First-principles data

Within r2SCAN, CoZn₂ (space group P3̄m1) is found to have a B_0 of 122 GPa.
Within r2SCAN+rVV10, NaS₂Sc (space group R3̄m) is found to have a B_0 of 59 GPa.